First-principles data

| formula | symmetry | case | method | remark | result |
|---|---|---|---|---|---|
| Tl2ReCl6 | Fm-3m | Pb substituting for Tl, 1 in 8 | r²SCAN+rVV10 | not the ground state | net spin moment of the cell 11 μB; largest spin moment on one atom 1.854 μB |
| CsRbCa₂Bi₂ | P4mm | neutral vacant rubidium site, 24 atoms/cell | r²SCAN | - | net spin moment of the cell 1 μB; largest spin moment on one atom 0.321 μB |
| ilmenite-type calcium stannate | - | sodium incorporated on the calcium sublattice, substituted fraction x = 1/8 | optB88-vdW | - | net spin moment of the cell 1 μB; largest spin moment on one atom 0.077 μB |
| TlCuSe | P4/nmm | neutral antisite selenium on the thallium sublattice, 24 atoms/cell | LDA | doubtful | net spin moment of the cell 0.007 μB; largest spin moment on one atom 0.001 μB |
| A-lanthanum oxide | - | vanadium incorporated on the lanthanum sublattice, substituted fraction x = 1/18 | PBEsol+SOC | - | net spin moment of the cell 1.987 μB; largest spin moment on one atom 1.693 μB; largest orbital moment on one atom, in size 0.002 μB |
| Nb₂VO₆ | P4₂/mnm | titanium incorporated on the vanadium sublattice, substituted fraction x = 1/4 | HSE03 | not the ground state | net spin moment of the cell 11 μB; largest spin moment on one atom 2.154 μB |
| Ga₃Al₂N₄P | Cm | mercury incorporated on the aluminum sublattice (site 1 of 2), substituted fraction x = 1/6 | GGA-PBEsol | doubtful | net spin moment of the cell 0.332 μB; largest spin moment on one atom 0.062 μB |
| BaIrRhCu | R3m | indium incorporated on the iridium sublattice, substituted fraction x = 1/8 | GGA-PBEsol | doubtful | net spin moment of the cell 1.54 μB |
| CuBC4N4 | P-43m | Cl substituting for N, 1 in 16 | r²SCAN | - | net spin moment of the cell 2 μB; largest spin moment on one atom 0.875 μB |
| monoclinic gallium(III) selenide | - | nickel incorporated on the gallium sublattice (site 2 of 2), substituted fraction x = 1/12 | GAM | - | net spin moment of the cell 2.94 μB; largest spin moment on one atom 1.209 μB |
| high-temperature hexagonal barium aluminate | - | phosphorus incorporated on the oxygen sublattice (5-fold site), substituted fraction x = 1/24 | r²SCAN+rVV10 | - | net spin moment of the cell 1 μB; largest spin moment on one atom 0.427 μB |
| LiZnCl3 | - | neutral Cl vacancy (4-fold site) in a sheet, 40-atom cell | r²SCAN+rVV10 | - | net spin moment of the cell 1 μB; largest spin moment on one atom 0.218 μB |
| Ta3NbO10 | Cm | N substituting for O (site 8 of 8), 5% N | optB86b-vdW | - | net spin moment of the cell 1 μB; largest spin moment on one atom 0.472 μB |
| YInSe₃ | P3m1 | neutral vacant indium site, 35 atoms/cell | rVV10 | doubtful | net spin moment of the cell 0.249 μB; largest spin moment on one atom 0.043 μB |
| rhombohedral double perovskite Ba₂BiTaO₆ | - | palladium incorporated on the bismuth sublattice, substituted fraction x = 1/4 | r²SCAN+rVV10 | doubtful: the moment doesn't fit the electron count, so bands are partly filled on this k-mesh | net spin moment of the cell 1.75 μB; largest spin moment on one atom 1.260 μB |
| PdSe2O5 | C2/c | Sb substituting for Se, 1 in 8 | GGA-PBEsol | - | net spin moment of the cell 1 μB; largest spin moment on one atom 0.255 μB |